DFT results

| crystal | space group | system | method | specific surface energy [J/m^2] |
|---|---|---|---|---|
| NbBi2NaO6 | P2_1/c | (010) facet, thickness t = 6.0 Å | HSE06 | 0.42 |